Computed values

1. rock salt sodium fluoride, K-on-Na substitution (K<sub>Na</sub>), sublattice concentration 1/16: DFT-PBEsol lattice constant a 4.698 Å, average bond length at the dopant site (6 nearest neighbors) 2.477 Å, change in cell volume per atom 3.409 %
2. hafnium tin sulfide HfSnS<sub>4</sub> (space group Imma, no. 74): DFT-PBEsol lattice constant a 7.212 Å, unit-cell parameter b 7.293 Å, lattice constant c 10.41 Å, density 5.160 g/cm^3, average nearest-neighbor distance ⟨d<sub>NN</sub>⟩ 2.543 Å, min. internuclear distance 2.532 Å
3. hafnium niobium carbide HfNbC<sub>2</sub> (space group P4/mmm, no. 123): DFT-r2SCAN lattice constant a 3.220 Å, lattice constant c 4.548 Å
4. Ni2In-type NiMnGe: DFT-PBE lattice constant a 4.077 Å, lattice constant c 5.261 Å; vs expt.: a = 4.06 Å (NiAs type)